Formula  Symmetry  Theory  Volume [Å³/atom]
Be8HfTa3  Fmmm  DFT-PBEsol  11.6